Computed values

aluminium oxide (Al2O3) (R-3), (11-20) surface, d_slab = 9.6 Å by DFT (PBEsol) -> computed band gap E_g 3.71 eV [measured: bulk Al2O3 (phase not stated): band gap = 8.8 eV (direct)]
hafnium titanate (HfTiO4) (Pmn21) by optB88-vdW -> orientationally averaged effective hole mass (harmonic average) 2.012 m_e